Within r²SCAN+D3(BJ), a neutral O interstitial in CaSO4 (I41/a) (24-atom cell, from the pure elements) is found to have a defect formation energy of 2.54 eV.
A neutral As vacancy (site 3 of 6) in InAl2As3 (P3m1) (36-atom cell, from the pure elements) was studied in DFT-r2SCAN, where its defect formation energy equals 4.61 eV.
Within DFT-HSE06, the neutral Ni self-interstitial in monoclinic Ir3 Ni4 Pt1 Si8 (Pm, no. 6) (32-atom cell, from the pure elements) (remark: doubtful: it includes the strain energy of another functional's geometry) is found to have a defect formation energy of 0.11 eV.
Within MACE-MPA-0 (machine-learned potential), a neutral Mn-site vacancy in triclinic Cl3 H1 Mn1 (P-1, no. 2) (30-atom cell, from the pure elements) (remark: not the ground state; doubtful: it includes the strain energy of another functional's geometry) is found to have a defect formation energy of 1.73 eV.
Within MACE-MPA-0 (machine-learned potential), a neutral W-site vacancy in orthorhombic Hf1 Si1 W1 (Pnma, no. 62) (24-atom cell, from the pure elements) is found to have a defect formation energy of 2.20 eV.
Neutral W on the Te site (site 2 of 2) in trigonal Nb1 Se6 Te2 W3 (P3m1, no. 156) (36-atom cell, from the pure elements) was studied in SevenNet-0 (machine-learned potential) (remark: doubtful: it includes the strain energy of another functional's geometry), where its defect formation energy equals 2.83 eV.
Within DFT-HSE06, neutral Ga on the Al site in tetragonal Al1 Co1 Ga4 (I4/mcm, no. 140) (24-atom cell, from the pure elements) (remark: doubtful: it includes the strain energy of another functional's geometry) is found to have a defect formation energy of 0.21 eV.
Within SOGGA11, neutral N on the Sn site in tetragonal Co1 Fe2 N1 Sn1 (P4/mmm, no. 123) (30-atom cell, from the pure elements) (remark: doubtful: it includes the strain energy of another functional's geometry) is found to have a defect formation energy of 2.52 eV.
Within r²SCAN+SOC, neutral Sc on the Si site (next to 6 Sc and 3 Zr) in hexagonal Sc1 Si1 Zr1 (P-62m, no. 189) (27-atom cell, from the pure elements) (remark: doubtful: it includes the strain energy of another functional's geometry) is found to have a defect formation energy of 3.73 eV.
Within DFT-HSE06, a neutral Ti-site vacancy in tetragonal Ti1 W7 (P4/mmm, no. 123) (32-atom cell, Ti-rich) (remark: doubtful: it includes the strain energy of another functional's geometry) is found to have a defect formation energy of 5.09 eV.
Within SOGGA, neutral Y on the Al site in tetragonal Al1 Y2 Zn1 (P4/mmm, no. 123) (32-atom cell, from the pure elements) (remark: doubtful: it includes the strain energy of another functional's geometry) is found to have a defect formation energy of 1.76 eV.
Within DFT (LDA), a neutral Ir-site vacancy (site 1 of 2) in tetragonal Al2 Ir2 Mn1 Ni1 Ti2 (P-4m2, no. 115) (32-atom cell, from the pure elements) (remark: doubtful: it includes the strain energy of another functional's geometry) is found to have a defect formation energy of 3.41 eV.
Neutral Mg on the Pd site in cubic Cu1 Mg1 Pd1 Zr1 (F-43m, no. 216) (32-atom cell, from the pure elements) was studied in PET-OMAD-S (machine-learned potential), where its defect formation energy equals 1.84 eV.
Within DFT-HSE06, a neutral U-site vacancy in tetragonal potassium uranate (K<sub>2</sub>UO<sub>4</sub>) (I4/mmm, no. 139) (35-atom cell, from the pure elements) (remark: doubtful: it includes the strain energy of another functional's geometry) is found to have a defect formation energy of 23.76 eV.
Neutral Mg on the Th site in C15 Mg<sub>2</sub>Th (24-atom cell, Mg-rich) was studied in PET-OMat-S (machine-learned potential), where its defect formation energy equals 0.43 eV.
Within PET-MAD-S 1.6 (machine-learned potential), a neutral Si-site vacancy in orthorhombic ditantalum silicide (Ta<sub>2</sub>Si) (Pnma, no. 62) (24-atom cell, Si-rich) is found to have a defect formation energy of 3.43 eV.
Within PBEsol+D3, the neutral Li interstitial in orthorhombic Ca2 Ge1 P2 (Cmc2<sub>1</sub>, no. 36) (30-atom cell, from the pure elements) (remark: doubtful: it includes the strain energy of another functional's geometry) is found to have a defect formation energy of -0.19 eV.
A neutral Zn-on-Ge antisite (5-fold site) in Sr2ZnGa4Ge3 (P-4m2) (30-atom cell, from the pure elements) was studied in DFT-HSE06 (remark: doubtful: it includes the strain energy of another functional's geometry), where its defect formation energy equals 0.00 eV.
A neutral In-site vacancy in hexagonal Hf5 In3 (P6<sub>3</sub>/mcm, no. 193) (32-atom cell, In-rich) was studied in DFT-PBEsol, where its defect formation energy equals 2.89 eV.
Within r²SCAN+rVV10, a neutral In-site vacancy (site 4 of 7) in triclinic Ga1 In7 S2 Se6 (P1, no. 1) (32-atom cell, from the pure elements) (remark: doubtful: it includes the strain energy of another functional's geometry) is found to have a defect formation energy of 2.64 eV.
Within DFT-HSE06, neutral Mg on the In site (site 2 of 5) in tetragonal In12 La3 Mg1 (P4/mmm, no. 123) (32-atom cell, from the pure elements) (remark: doubtful: it includes the strain energy of another functional's geometry) is found to have a defect formation energy of -0.10 eV.
A neutral Ga vacancy (site 1 of 2) in MgGa3 (I4/mmm) (36-atom cell, Mg-rich) was studied in r²SCAN+SOC (remark: doubtful: it includes the strain energy of another functional's geometry), where its defect formation energy equals 0.13 eV.
Within DFT-r2SCAN, neutral Mg on the Ga site (5-fold site) in tetragonal Ga3 In1 Mg4 Sr2 (P-4m2, no. 115) (30-atom cell, from the pure elements) is found to have a defect formation energy of 1.26 eV.
A neutral Sr-on-Zn antisite in SrPtZn (P4/nmm) (24-atom cell, from the pure elements) was studied in MACE-MPA-0 (machine-learned potential), where its defect formation energy equals 0.90 eV.